Calculated properties

| crystal | symmetry | method | remark | calculated energy band gap [eV] | experimental value |
|---|---|---|---|---|---|
| K3Au3Bi2 | P-3m1 | DFT-HSE06 | - | 1.75 | - |
| BaSiH2 | Pnma | DFT-HSE06 | - | 0.11 | - |
| La2InTe4Cl | Pbam | DFT-HSE06 | - | 0.60 | - |
| NaLa3CdO6 | R-3c | r2SCANh | - | 4.08 | - |
| MnF2 | Aea2 | r2SCAN+U | - | 3.85 | MnF2 (rutile, P42/mnm): band gap 9.0 eV |
| La4BiO4Cl | Cmmm | DFT-HSE06 | - | 2.38 | - |
| K3TmV2O8 | P-3m1 | DFT-r2SCAN | 4f levels left out | 3.78 | - |
| RbTlAlF5 | Pmmm | DFT-r2SCAN | - | 5.15 | - |
| CsCuCl2 | R-3m | DFT-HSE06 | - | 4.63 | - |
| Sr2LuF7 | I4mm | DFT-HSE06 | - | 8.23 | - |
| Rb2CoO3 | Cmcm | r2SCAN+U | - | 1.82 | - |
| Zr2SnO2Se4 | P-3m1 | DFT-HSE06 | - | 1.31 | - |